Simulation summary

r2SCAN ΔSCF run on cubic InP in F-43m, #216, complex of the P vacancy and a Mg atom occupying an In lattice site (V_P–Mg_In), charge 0, atom: P with 1 Mg at 2.45 Å and 3 In at 2.54 to 2.55 Å, 2.5 Å from the defect (remark: such values missed their lab check, which had only other elements; one k-point can split like atoms by about 0.3 eV) finished: P 2p core-level binding energy shift from the defect-free crystal = -0.35 eV, initial-state contribution to the P 2p core-level shift relative to the perfect crystal = -0.44 eV, ΔEB(P 2p) due to final-state effects (vs. the pristine host) = 0.09 eV
harmonic transition-state theory on rev-vdW-DF2 run on *Ni(CH3)Cl → *NiCl + *CH3 on the Al-terminated (100) facet of NiAl (remark: this method missed its lab check on barriers; the saddle has no imaginary mode on a rigid slab) finished: log10 kf(200 °C) in s⁻¹ = 8.2, log10 kf(300 °C) in s⁻¹ = 9.1, log10 kf(400 °C) in s⁻¹ = 9.7, common logarithm of the rate constant of the back reaction in s⁻¹ per site, at 300 °C and unit coverages = 6.8
HSE06 ΔSCF on r2SCAN+rVV10 geometries run on hydroxyl-covered hexagonal La2O3(0001) bearing 10.0 OH groups per square nanometer, surface O atom (bonded to H and 3 La; donating an H bond to O; 0.1 Å below the adsorbate-free surface's top heavy atom) beside the adsorbed product of the step O-H* + O-Hf(C5H5)(NMe2)2* → (O)2Hf(C5H5)(NMe2)* + HNMe2 (earlier: HfCp(NMe2)3 binds at O-H and loses NMe2 as HNMe2), areal coverage of 0.83 per square nanometer (remark: its lab check passed, but had no case like this; one of several forms of this termination; the surface is metastable, as it has a lower form; the product may have lower forms; a little less sure, as it converged slowly) finished: O 1s BE (vs. E_vac of the adsorbate-free surface, one-point calibration to experiment) = 533.91 eV
binary-encounter-Bethe (BEB) theory on G0W0 levels//ωB97X-D3(BJ) run on gaseous SeS2, name: selenium disulfide (remark: not checked against measurements; spin-contaminated) finished: total electron impact ionisation cross-section at 10 eV = 0.0905 Å², total electron impact ionisation cross-section at 12 eV = 1.19 Å², total electron impact ionisation cross-section at 15 eV = 3.17 Å², total electron impact ionisation cross-section at 20 eV = 6.16 Å², total electron impact ionisation cross-section at 30 eV = 9.78 Å², total electron impact ionisation cross-section at 50 eV = 12.0 Å²